MgAl3Si8 in R-3m by r2SCAN → N(E) within ~0.4 eV of E_F 0.263 states/eV per atom, mixing energy relative to MgSi2 and AlSi2 in the R-3m structure 12.81 meV per atom
Zr2GeSiO8 in I-4, Y_Zr (site 1 of 2), 1 out of 4 by LDA (remark: doubtful) → total spin moment m_s of the cell 0.001 μB, maximum local spin moment 0.000 μB